Calculated properties

the reaction Ti(N(CH3)2)2* → Ti(N(CH3)2)* + N(CH3)2* on N/Ti-terminated TiN(100) was studied in rev-vdW-DF2, where its Ti-N distance in the transition state (breaking bond) equals 3.35 Å, its magnitude of the transition state's imaginary frequency (rigid slab) equals 67 cm-1, its net Bader charge on the adsorbate in the transition state equals -0.25 e and its zero-point correction to the forward barrier equals -0.07 eV.